Computed values

- MoO(OH)Cl2_ads → MoO2Cl2_ads + H_ads on silicon-terminated tetragonal MoSi2(112): r2SCAN+rVV10//rev-vdW-DF2 (remark: this method puts whole depositions too far uphill) reaction energy (each species adsorbed separately) -0.04 eV
- amorphous HfO2 with 6.7 OH/nm², reaction Hf(NMe2)4 → HfC8H24N4(H)* (in which the surface's O-H bond parts, with what it took from the surface in brackets; Hf(NMe2)4 = tetrakis(dimethylamido)hafnium) at a full inhibitor layer of butylphosphonic acid (bound by BuPO3H2 + OH* → PC4H10O3* + H2O; 3.3 per nm²), less one molecule per cell,, surface cell area 1.19 nm², p = 10 Pa: transition-state theory on r2SCAN+rVV10 (remark: not checked against measurements; from a constrained structure, not a true saddle; one patch of a glass that a learned potential made; the product can fall back, so it assumes a further step that takes 1 s; with estimated vibrations) log10 of the net rate per site in s⁻¹, ignoring competing reactions (150 °C) -1.8, log10 of the net rate per site in s⁻¹, ignoring competing reactions (250 °C) -5.4, log10 of the net rate per site in s⁻¹, ignoring competing reactions (350 °C) -7.9
- low-density non-crystalline InGaZnO4 (mass density 4.75 g/cm³), 7 O atoms (those within 4 Å of the defect) at interstitial H (charge -1; as H on metal; nearest metals In at 1.7 Å, Ga at 2.8 Å, Ga at 3.5 Å and Zn at 3.7 Å): r²SCAN (remark: not checked against measurements; a learned potential made the glass; usually not the lowest form at this charge; without the cell's charged background, about 0.2 eV higher per unit of positive charge) mean initial-state O 1s binding-energy shift (relative to the same atoms without the defect) -0.49 eV
- VN [P-6m2], H bound to the N vacancy: PBEsol on rescaled r2SCAN geometries (remark: not checked against measurements) log10 of the vacancies per host atom needed to trap half of the H (100 °C) -14.8, log10 of the vacancies per host atom needed to trap half of the H (400 °C) -8.4, log10 of the vacancies per host atom needed to trap half of the H (800 °C) -5.5
- clean W(110) surface, reaction Mo(CO)6 → Mo(CO)6* (between the inhibitors) at a full inhibitor layer of (dimethylamino)trimethylsilane (bound by SiMe3(NMe2) → SiC5H14N* + ½ H2; 2.0 per nm²), slab cell with a surface area of 1.48 nm²: optB88-vdW//r2SCAN+rVV10 (remark: not checked against measurements; the inhibitors move aside, over an unknown barrier; the top may be a constrained point on the way into the layer) transition-state energy (relative to the separated reactants) -0.34 eV
- wurtzite GaN with Ti on 18.8% of the cation sites and compensating vacancies on 6.25% of the cation sites, stress-free, one quasi-random Ga36Ti9N48 cell, uniform polarization reversal through the layered hexagonal structure: r2SCAN+rVV10 (remark: not checked against measurements) switching barrier 274.5 meV per formula unit, energy of the reversed state relative to the start, with the dopants left in place 25.6 meV per formula unit, spontaneous polarization (half the charge switched along c) 130.4 μC/cm²
- RuHF4(ads) on Ru(0001): r2SCAN+rVV10//rev-vdW-DF2 (remark: the same calculation in rev-vdW-DF2 missed its lab check) formation energy (against Ru(s), HF(g) and H2(g)) -0.96 eV
- gas-phase reaction Te(OEt)2 + NH3 → Te(NH2)(OEt) + EtOH: ωB97M(2)//PBE0-D3(BJ) (remark: not checked against measurements; the barrier from the reactants' complex may be much higher) activation enthalpy at 298 K (one step, from separated reactants) 78.7 kJ/mol
- H* + MoO2Cl2* → HCl* + MoO2Cl* on Si-terminated Mo3Si(110): harmonic transition-state theory on RPBE//rev-vdW-DF2 log10 of the forward rate constant in s⁻¹ (200 °C, per site at unit coverages) 6.9, log10 of the forward rate constant in s⁻¹ (300 °C, per site at unit coverages) 8.1, log10 of the forward rate constant in s⁻¹ (400 °C, per site at unit coverages) 9.0, log10 of the backward rate constant in s⁻¹ (300 °C, per site at unit coverages) 7.3
- gas-phase electron-impact dissociative ionization P(OH)3 + e⁻ → OH⁺ + P(OH)2 + 2e⁻: PBE0-D3(BJ)//ωB97X-D3(BJ) (remark: not checked against measurements) thermochemical threshold energy at 0 K 17.28 eV
- the reaction NCCN* → CCN* + N* on Rh(111): r2SCAN+rVV10//rev-vdW-DF2 (remark: not checked against measurements; the slab's lower magnetic state isn't used) reaction energy (each species adsorbed separately) -1.13 eV
- tetragonal (P42/nmc) HfO2 with Nb on 3.12% of the cation sites and N on 1.56% of the anion sites, stress-free, one quasi-random Hf31NbO63N cell: HSE (remark: not checked against measurements; the tetragonal cell is distorted, and is tetragonal only on average) mean optical permittivity 4.48
- clean Mo(110) surface, reaction [C4H9O3P]H* + MoCl5 → [C4H9O3P]MoCl4* + HCl at a full inhibitor layer of butylphosphonic acid (bound by BuPO3H2 → PC4H10O3* + ½ H2; 5.9 per nm²), slab cell with a surface area of 1.54 nm²: r2SCAN+rVV10 (remark: not checked against measurements; from a constrained structure, not a true saddle) transition-state energy (relative to the separated reactants) 3.37 eV
- gas-phase dissociative ionization e⁻ + Ta(NtBu)Br2 → Ta(NtBu)Br + Br⁺ + 2 e⁻: ωB97M-V//ωB97X-D3(BJ) (remark: not checked against measurements; a ground state's spin is unsure; spin-contaminated) thermochemical threshold energy at 0 K 16.26 eV
- SiO2 [P3121], cleavage on the (10-11) plane, α-quartz structure, a corrugated cut whose sides interlock by 0.76 Å, with O outermost on both sides: r²SCAN (remark: the electronic state may change as the cut opens; this cut was chosen for its relaxed work, and a flat one may break fewer bonds; the indices depend on the axes' setting, which may be turned 180° about c from the usual one) rigid separation energy (at a rigid opening of 1.05 Å) 3.941 J/m², rigid separation energy (at a rigid opening of 1.4 Å) 4.976 J/m², rigid separation energy (at a rigid opening of 1.9 Å) 5.728 J/m², rigid separation energy (at a rigid opening of 2.6 Å) 5.985 J/m², rigid separation energy (at a rigid opening of 3.6 Å) 6.311 J/m², rigid separation energy (rigidly separated, far apart) 6.106 J/m²
- the aqueous cleavage of the Si-Si bond of SiH(OH)-Si on an edge of a ten-atom cage cut from silicon and capped with H, as on a (100) face (a cluster model of silicon) by HF2⁻, 3 further explicit waters, etchant at 1 mol/L, associative path: ωB97M-V/SMD//B3LYP-D4 (remark: this method missed its lab check; the vibrations don't confirm a saddle) Gibbs energy of the second transition state relative to the separated reactants (Si-Si breaks, 25 °C) 51.3 kJ/mol